Computed values

compound	system	functional	remark	initial-state ΔBE(O 1s) vs. the O mean in the defect-free film [eV]	ΔE_B(O 1s, initial state) with respect to the same site in the defect-free cell [eV]
InGaZnO₄ (amorphous, quench rate = 3 K/ps)	O atom (bonded to 2 In, 1 Ga and 1 Zn; to 1 In, 1 Ga and 1 Zn without the defect; 2.65 Å from the defect) at an O vacancy holding one H (charge -1; as H on metal; the missing O was bonded to 1 In, 1 Ga and 2 Zn; nearest metals Ga at 1.2 Å, Ga at 1.7 Å, Ga at 2.8 Å, Zn at 3.0 Å and In at 3.3 Å)	DFT-r2SCAN	not checked against measurements; a learned potential made the glass; it may ionize in a larger cell; metals trap two of the electrons, and in HSE06 such forms are almost never as stable as charge +1; without the cell's charged background, about 0.2 eV higher per unit of positive charge; with the core hole its sign may differ	0.57	0.24